We ran r2SCAN+rVV10 on Ruddlesden-Popper Ba4Ti3O10 (stress-free, space group Fmm2, the ideal Ruddlesden-Popper cell's axes a ≤ b) (remark: not checked against measurements; the cell is polar, so this may be a frozen ferroelectric's response) and found that its ionic polarization calculated from formal charges is 15.8 μC cm⁻².
We ran RPBE//r2SCAN+rVV10 on the reaction AsH3(g) + Cl* → AsH2* + HCl(g) (exchange with a surface group; the molecule's H atom bonds to the surface group's Cl atom, and the rest of the molecule stays on the surface) at a surface Ga atom on otherwise clean GaAs(001)-c(4×4)α (H adsorbed on an adjacent As atom, dimer at the centre of its block, A = 1.28 nm²) (remark: not checked against measurements) and found that its pre-reaction adsorption energy, negative when bound is -0.14 eV, its ΔE$_{rxn}$ from the separated reactants to the separated products is 0.46 eV and its ΔE$_{rxn}$ from the separated reactants to the adsorbed products, prior to desorption is 1.05 eV.
We ran r2SCAN on HSE06 geometries on a calcium–hafnium defect pair (Ca$_{\mathrm{Al}}$–Hf$_{\mathrm{Al}}$) in AlN (aluminum nitride) (charge +1, spin 1/2, about C1 symmetry, nucleus: Al with 4 N at 1.85 to 1.90 Å, 1.9 Å from the atom with the most spin, the lower in isotropic coupling's size of 2 such) and found that its e²qQ/h of ²⁷Al is 5.31 MHz and its N↑ − N↓ in the atom's Voronoi cell is -0.006 electrons.
When tetragonal (P42/nmc) ZrO2 with La on 6.25% of the cation sites, Sc on 6.25% of the cation sites and compensating vacancies on 3.12% of the O sites (stress-free, one quasi-random Zr28La2Sc2O62 cell) is calculated with r2SCAN+rVV10 (remark: the tetragonal cell is distorted, and is tetragonal only on average), the average Bader charge per La atom is 2.15 e, the average Bader charge per Zr atom is 2.69 e, the average Bader charge per Sc atom is 2.12 e and the average Bader charge per O atom is -1.35 e.
We ran r2SCAN on r2SCAN+rVV10 geometries on a Cl atom (in Cl3Si; bonded to Si; one of 2 alike) of reacted SiCl4 (split into Cl3Si (on S and Zn) and Cl (on Zn)) on bare zinc-blende ZnS(110) (coverage 0.82 per nm²) (remark: other products may be lower) and found that its Bader atomic charge q(Cl) in the electronic ground state is -0.73 e, its Bader charge on Cl in the core-hole state, including the charge of the hole is 0.04 e, its increase in the adsorbate's Bader electron population with the core hole (an overestimate of the charge transfer) is 0.24 and its peak-to-peak variation of the initial-state chlorine 2p3/2 shift among like atoms is 0.06 eV.
We ran DD-r2SCAN on Cd on Sn's site in rutile SnO2 (space group P42/mnm) (net spin 3 μB at charge +1 and 2 μB at charge 0, in a metastable form at charge 0) and found that its total mass-weighted distortion ΔQ (+1/0) is 1.25 amu^½ Å and its max. atomic displacement, +1/0 is 0.08 angstrom.
We ran harmonic transition-state theory on RPBE//rev-vdW-DF2 on the reaction SiCH3* → CH3* + Si* on Si/Ti-terminated Ti5Si3(0001) (remark: the program warned about an electronic state; the barrier may be too low, as DFT didn't follow the whole path) and found that its log10 k$_{fwd}$ (s⁻¹) at 200 °C is 2.4, its log10 k$_{fwd}$ (s⁻¹) at 300 °C is 4.3, its log10 k$_{fwd}$ (s⁻¹) at 400 °C is 5.7 and its log₁₀(k_−1/s⁻¹), reverse step, per site with θ = 1 for each reacting adsorbate, T = 300 °C is 1.8.
We ran B3LYP-D4/C-PCM on the first transition state in the aqueous oxidation of the Si-H bond of Si(SiH3)3-H (a cluster model of silicon) by H2O2 (1 further explicit water, etchant at 1 mol/L, multistep oxidation; at this point: Si-O forms) and found that its Si(central)–H(leaving) bond length is 1.539 angstrom, its unsigned wavenumber of the imaginary mode is 78 1/cm, its internuclear distance of the nascent Si–O bond is 2.314 angstrom and its bond angle between the attacking and departing groups is 174 deg.
When the reaction Al(C2H5)2(Cp)* → Al(C2H5)(Cp)* + C2H5* on Al-terminated Ni2Al3(10-11) is calculated with harmonic transition-state theory on optB88-vdW//rev-vdW-DF2 (remark: the same calculation in rev-vdW-DF2 missed its lab check on barriers; an adsorbate's ring lies on the surface, and has nearly left its metal; no saddle was found on the path), the log10 k$_{fwd}$ (s⁻¹) at 200 °C is 9.5, the log10 k$_{fwd}$ (s⁻¹) at 300 °C is 10.1, the log10 k$_{fwd}$ (s⁻¹) at 400 °C is 10.4 and the log₁₀(k_−1/s⁻¹), reverse step, per site with θ = 1 for each reacting adsorbate, T = 300 °C is 5.9.
We ran LDA on PBEsol geometries on antisite disorder in CoSi2 (space group Fm-3m) (long-range order parameter 0.89, where 1 is ordered and 0 random, begun with parallel moments) and found that its Fermi-level DOS per atom is 0.35 states/(eV atom) and its ΔE per atom with respect to the ideal crystal is 0.080 eV per atom.
When a Zn atom (bonded to 4 O; 3.96 Å from the defect) at an O vacancy holding one H (charge +1; as H on metal; the missing O was bonded to 1 Ga and 3 Zn; nearest metals Zn at 2.0 Å, Zn at 2.0 Å, Ga at 2.1 Å, Zn at 2.1 Å and Ga at 3.2 Å) in amorphous Ga-Zn oxide (Ga:Zn = 1:1) is calculated with r²SCAN (remark: such values missed their lab check; a learned potential made the glass), the QCC C_Q for Zn-67 is -16.9 MHz and the asymmetry parameter η of the electric field gradient tensor is 0.60.
When a carbon–strontium defect pair (C$_{\mathrm{O}}$–Sr$_{\mathrm{Zr}}$) in monoclinic zirconia (space group P2$_{1}$/c, No. 14) (charge 0, on the O site with 3 Zr at 2.05 to 2.16 Å, atom: C with 2 O at 1.46 to 1.57 Å, 3 Zr at 2.18 to 2.45 Å and 1 Sr at 2.76 Å, part of the defect) is calculated with r2SCAN ΔSCF (remark: such values missed their lab check; less sure, as charge may have moved towards the hole), the C 1s binding energy minus that of interstitial carbon in charge state +4 is -6.44 eV and the final-state screening term in ΔE$_{B}$(C 1s) relative to C_i(q = +4) is -1.02 eV.
When an antimony-for-tellurium substitution (Sb$_{\mathrm{Te}}$) in ZnTe (zinc telluride) (in the q = -1 charge state) is calculated with HSE06, the onsite force constant Φ$_{ii}$ of the antimony atom along any direction is 10.3 eV/Å².
When P-4m2 Si$_{3}$Ge doped with 1.5×10²¹ cm⁻³ Tl (12.5% of the Ge sites) (long-range-ordered alloy, regularly spaced neutral dopants, constrained to the pristine r2SCAN cell, no SO coupling) is calculated with r²SCAN (remark: not checked against measurements; the mass is rough, as the band is strongly mixed), the relative band velocity at E$_{F}$ (doped/undoped, with the dopant-array band-folding correction) is 0.99.
When an iron–nitrogen defect pair (Fe$_{\mathrm{Ga}}$–N$_{\mathrm{i}}$) in GaN (gallium nitride) (charge +2, spin 2, about C1 symmetry, nucleus: Ga with 4 N at 1.94 to 1.97 Å, 3.26 Å from the atom with the most spin) is calculated with HSE06 (remark: may be spin-contaminated), the N↑ − N↓ in the atom's Voronoi cell is 0.010 electrons, the s-orbital spin population in the atom's PAW sphere is 0.002 electrons, the spin-up minus spin-down p occupation in the atom's PAW sphere is 0.006 electrons and the d-orbital spin population in the atom's PAW sphere is 0.003 electrons.
We ran LAK on r2SCAN geometries on an In atom (bonded to 6 O at 2.14 to 2.43 Å) in amorphous phase of In-Ga-Zn-O with 2:3:1 cation stoichiometry (melt-quench model no. 5, without defects) (remark: such values missed their lab check, which had only other elements; a learned potential made the glass) and found that its ¹¹⁵In C_Q is 213 MHz.
When interstitial H in amorphous In-Ga-Sn oxide (In:Ga:Sn = 1:1:1) (mean over sites) is calculated with DD-PBE0 (remark: a learned potential made the glass; not checked against measurements), the lowest single-hop oxygen-to-oxygen proton migration barrier, charge +1 is 0.82 eV.
We ran rev-vdW-DF2 on the dissociation of TiF$_{4}$* into TiF$_{3}$* and F* on the Al-terminated Al$_{3}$Ti(110) surface precovered with 17.1 Al atoms/nm² (periodic surface cell of 1.4 square nanometres) (remark: this method missed its lab check on clean surfaces' barriers; a structure isn't fully relaxed; DFT didn't follow the whole path; it binds differently on the clean surface) and found that its change in transition-state energy from the clean surface, with both energies relative to the gas is 0.99 eV.
We ran binary-encounter-Bethe (BEB) theory on Hartree-Fock orbitals with an ωB97M-V threshold on gaseous InMe(NMe2) (name: (dimethylamido)(methyl)indium) (remark: this method missed its lab check) and found that its peak electron-impact total ionization cross section (TICS) is 15.3 Å².
We ran rev-vdW-DF2 on atomic F on the Ru(10-10) surface (the most weakly bound atom of an adsorbed layer of 10.1 F atoms/nm² (7 per cell), with the others left on the surface, most stable site) and found that its F vibrational frequency (lowest of three modes, frozen lattice) is 146 1/cm, its intermediate frequency among the three frozen-host vibrational modes of the fluorine atom is 214 1/cm and its highest of the three F normal-mode frequencies in a rigid host is 405 1/cm.
When Ti/Au(111) (single adatom, 1.5% biaxial compression) is calculated with transition-state theory on RPBE with r2SCAN+rVV10's prefactor (remark: not checked against measurements; the adatom is metastable, as it's lower once it enters or rearranges the surface; the prefactor is assumed, and may be tenfold off), the adatom-surface atom exchange rate per path at 25 °C is 1.8e+10 s⁻¹ and the adatom-surface atom exchange rate per path at 100 °C is 4.9e+10 s⁻¹.
When the gas-phase reaction MoCp2 + C6H5OH → MoH(OC6H5)Cp2 (second reactant: a molecular model of a phenolic hydroxyl; surface modeled: an oxidised carbon mask, or a resist) is calculated with PBE0-D3(BJ)//ωB97X-D3(BJ) (remark: not checked against measurements), the Δ‡H at 298 K (singlet PES, referenced to separated reactants) is 33.6 kJ mol⁻¹.
When vacancy-assisted antimony migration in NbN (niobium nitride) (space group P$\bar{6}$m2, No. 187) (substitutional on the Nb site, paired with V_Nb) is calculated with r²SCAN (remark: this method missed its lab check), the Q at fixed vacancy concentration is 2.74 eV.
We ran harmonic transition-state theory on r2SCAN+rVV10//rev-vdW-DF2 on the reaction RhCp(CO)2* + O* → RhCp(CO)* + CO2* on Rh(211) precovered with 7.9 O per nm² (1.78 nm² cell) (remark: the same calculation in rev-vdW-DF2 missed its lab check on clean surfaces' barriers; the layer rearranges into a higher form than its reference, and a lower one may exist; an adsorbate's ring lies on the surface, and has nearly left its metal; the barrier may be too low, as DFT didn't follow the whole path; the slab's lower magnetic state isn't used; may be too fast, as any rise to the separated fragments isn't counted) and found that its base-10 logarithm of the per-site forward rate constant in s⁻¹ at 200 °C and unit coverages is -6.7, its base-10 logarithm of the per-site forward rate constant in s⁻¹ at 300 °C and unit coverages is -3.2 and its base-10 logarithm of the per-site forward rate constant in s⁻¹ at 400 °C and unit coverages is -0.7.